BaCa<sub>2</sub>MgSnSiO<sub>8</sub> [P3] by HSE06 (remark: doubtful: the cell and its end members may not have kept one structure) -> ΔE<sub>mix</sub> vs. P-3 BaCa<sub>2</sub>MgSi<sub>2</sub>O<sub>8</sub> and P-3 BaCa<sub>2</sub>MgSn<sub>2</sub>O<sub>8</sub> 29.33 meV/atom